- TiN(111) with a full layer of F in place of the next N layer, with adsorbed OH, coverage 1.08 × 10¹⁴ cm⁻², molecular state: rev-vdW-DF2 (remark: not checked against measurements; an idealized termination; at best metastable, as a reacted form is lower in r2SCAN+rVV10; a bond of the surface opens) adsorption energy (negative if bound) -3.24 eV
- perovskite cell of 8 SrHfO3 units with 2 of its hafnium atoms replaced by tin, unstressed P21/m structure, one quasi-random configuration, a ≤ b ≤ c in pseudocubic notation: DFT (PBEsol) (remark: the same calculation in PBEsol on the r2SCAN+rVV10 structure missed its lab check) a-axis high-frequency permittivity ε_∞ 4.37, electronic dielectric constant ε_∞ along b 4.41, electronic (ion-clamped) permittivity along c 4.41
- 4H-CSi (space group P6_3mc), As-Cl pair (As_Si–Cl_C), C(h) and Si(h) sites, M = 1 μB (q = +1) and 0 μB (q = 0): HSE06 + one-dimensional multiphonon theory (remark: depends on the cell's size; near or past the s-wave limit, so it only shows fast capture; such values missed their lab check badly, and real capture can be far faster) direct multiphonon electron capture cross-section at 300 K, charge state +1 1.6e-13 cm², direct multiphonon electron capture cross-section at 150 K, charge state +1 2.8e-13 cm², direct multiphonon electron capture cross-section at 450 K, charge state +1 1.3e-13 cm², electron capture coefficient C_n at 300 K by direct multiphonon capture, initial charge state +1 3.1e-06 cm³/s, apparent activation energy for thermally activated electron capture, from σ_n(T) near 300 K, capture at charge +1 -0.02 eV
- SiTi (space group Pnma), vacancy-mediated migration of Ga, replacing silicon, paired with a silicon vacancy, with b < c < a: PBEsol on r²SCAN geometries (remark: not checked against measurements) solute–vacancy binding enthalpy at 0 K (positive when the pair is bound) -0.03 eV
- hexagonal La2O3, Ge-N pair (Ge_La–N_O), charge +1, spin 1/2, on the O site with 4 La at a mean 2.39 Å, about C1 symmetry, nucleus: La with 7 O at 2.34 to 2.88 Å and 1 N at 3.04 Å, 3.04 Å from the atom with the most spin: r²SCAN on HSE06 geometries (remark: this charge is never the stable one; the isotropic part lacks core polarization) A_iso(¹³⁹La) -13.1 MHz, ¹³⁹La dipolar hyperfine term A_dip (A∥ = A_iso + 2A_dip) -0.28 MHz
- Sb-doped Si3Ge (P-4m2, 0.521% of Si sites substituted, 1.9×10²⁰ cm⁻³), ordered alloy, periodic neutral dopants, site beside 2 Si and 2 Ge, undoped r2SCAN lattice, site symmetry mm2, no SOC: LAK on r²SCAN geometries (remark: not checked against measurements; another form is close in energy, and other methods may prefer it) relative band velocity at E_F (doped/undoped, with the dopant-array band-folding correction) 0.99, unfolded spectral weight at the Fermi level 98 %, Sb-projected weight of the band at E_F 1.7 %, site-projected band weight at the Fermi surface (replaced atom, before doping) 0.4 %
- Si-rich a-SiN:H with 13 at.% H (Si52N56H16 model), one NH3 molecule, solute at rest in its lowest-energy site in one amorphous cell, centred 1.14 Å from the nearest atom of the solute-free host, minimum solute–host separation r(H–N) = 1.72 Å: r²SCAN+rVV10 (remark: the glass is a bond-switching model; bonds of the glass change; for the intact gas, which may also react with the glass) net charge of the molecule from Bader analysis -0.07 e, r_max (longest bond in the molecule) 1.077 Å, Δr_max of the host atoms 1.38 Å, host strain energy 3.41 eV, strain energy still stored in the matrix after removal of the gas species 0.76 eV
- bare Si(111), with adatoms and rest atoms (2×2), one impact of a neutral 25 eV Ar atom, incident along the normal, on a line that passes 1.28 Å from Si 1.3 Å below the top and 1.35 Å from Si 1.8 Å below the top, slab at 0 K, depths below the host's highest atom, negative above it: r²SCAN molecular dynamics (remark: one trajectory, not a mean) substrate kinetic energy E_k at 330.2 fs 4.47 eV, substrate kinetic energy E_k at 540.2 fs 4.61 eV
- hydroxylated monoclinic HfO2(-111), 2.3 terminal and 2.3 bridging OH groups per square nanometre, recoil ejection of OH from the surface, 1.31 nm² cell, 0 K, one simulation of a 8.009 eV kick along the outward normal to the whole OH unit, which is anchored by 2 O-Hf bonds and whose O sits 1.22 Å below the top atom: r²SCAN molecular dynamics normal kinetic energy of OH at 64.92 fs 1.03 eV
- zircon-type O4SiZr, B dopant on a Zr site (B_Zr), under the most favourable growth conditions for the dopant, Δμ_B = -4.7 eV and Δμ_Zr = -9.29 eV relative to the elemental phases: r²SCAN with HSE06 band edges (remark: not checked against measurements) formation energy at the VBM for charge state +3 3.33 eV, formation energy at the VBM for charge state +2 3.92 eV, formation energy at the VBM for charge state +1 4.62 eV, formation energy at the VBM for charge state -1 7.05 eV, midgap formation energy 3.83 eV
- low-density a-InGaZnO4 model with ρ = 5.53 g·cm⁻³, H atom (neighbours Zn at 1.64 Å (which has 2 O), In at 2.01 Å (4 O); nearest O at 2.74 and 2.80 Å) at an O vacancy holding one H (charge 0; as H on metal; the missing O was bonded to 1 In and 2 Zn; nearest metals Zn at 1.5 Å, Zn at 2.2 Å, In at 2.3 Å, Ga at 3.0 Å and Zn at 3.4 Å): LAK on r²SCAN geometries (remark: not checked against measurements; a learned potential made the glass; it may ionize in a larger cell; this form is never the stable one in HSE06) one-third of the trace of the ¹H hyperfine tensor 125 MHz, weakest principal hyperfine coupling to the hydrogen-1 nucleus 118 MHz, ¹H hyperfine interaction along the principal axis of second-strongest coupling 120 MHz, A_max(¹H) (hyperfine principal value of largest magnitude) 139 MHz
- amorphous Si3N4 slab with 4.3 F/nm² and 4.3 NH/nm² on its surface, C atom (bonded to 3 H and Ga; one of 3 alike) of intact adsorbed GaMe3, 0.86 nm⁻² coverage: r²SCAN on r²SCAN+rVV10 geometries (remark: one small patch, and a learned potential made the glass; the surface is metastable, as it has a lower form) atoms-in-molecules (AIM) charge on C in the ground state -0.38 e, final-state partial charge on C from Bader analysis, including the charge of the core hole -1.20 e, change in adsorbate Bader electron population from the ground state to the core-hole state (overestimates electron transfer) 0.08, difference between the highest and lowest initial-state C 1s shifts of like atoms 0.29 eV